Simulation summary

## triclinic RbNbB₂O₆ in P1̄
DFT-HSE06 results
computed E_gap: 4.3 eV

## Cr³⁺-activated Cs₂KInF₆ under 5.3 GPa
embedded-cluster CASCI(3,5) on r2SCAN orbitals results
²E energy above the ground state: 1.970 eV
⁴T_2 Stokes shift: 0.342 eV
emitted photon energy: 1.422 eV

## antifluorite Li2Te in Fm-3m, Sb on Te's site
r2SCAN, against HSE06's band edges results
donor ionisation energy (EC − ED): 2.94 eV
EA − EV: 1.17 eV
distance of the deepest charge transition level from the closer band edge: 1.17 eV

## tetragonal BaMg₃SnBiF in P4/nmm
DFT-r2SCAN results
magnetic moment per atom: 0.0 Bohr magnetons per atom

## monoclinic NaLuO₂ in C2/c
DD-r2SCANH with spin-orbit coupling results
computed E_gap: 7.1 eV

## HfO2: monoclinic HfO2 with 2 O added, in charge state −2, structure e446fa
PBEsol results
E − E_initial: -0.07 eV

## tetragonal Ca₂MgH₆ in I4/mmm
DFT-PBEsol results
computed E_gap: 1.4 eV

## trigonal Cs₂Al₂Sb₂O₇ in P3̄m1
DFT-HSE06 results
computed E_gap: 4.7 eV

## orthorhombic BaLuSnSe in Cmcm
DFT-r2SCAN results
calculated density: 6.93 g cm⁻³
cohesion energy: 4.48 eV per atom
density of states at the Fermi level: 0.30 per eV per atom

## monoclinic InAlS₃ in C2/m
DFT-HSE06 results
formation energy per atom: -0.9 eV per atom

## cubic Cs₂Mg₂(SO₄)₃ in P2₁3
DFT-HSE06 results
computed smallest valence-to-conduction band separation at the same k-point: 7.96 eV

## ZnAl2Se3S in R-3m, (0001) surface
band alignment in G0W0 (on r2SCAN's bands) results
IP (G0W0): 6.33 eV
G0W0 electron affinity: 3.24 eV